Computed values

- Sn$_{2}$CoMnO$_{6}$ in R3, rhombohedral, +3% biaxial strain parallel to (0001): CHGNet 0.3.0 (machine-learned potential) (remark: not the ground state) strain energy 12.06 meV per atom, ⟨σ$_{∥}$⟩ (tension positive) 5.476 GPa
- HgSO4 in F-43m, at 2 GPa: DFT-PBE calculated E$_{g}$^dir 2.015 eV
- ordered InP$_{0.8}$As$_{0.2}$ in I$\bar{4}$m2, tetragonal: DFT-PBE a 4.249 Å, c-axis length 29.98 Å, crystal density 4.744 g cm⁻³, ⟨d$_{NN}$⟩ 2.594 Å
- Li7Mn4CoO12 in C2: rSCAN (remark: not the ground state) net magnetization 0.6 μ_B/atom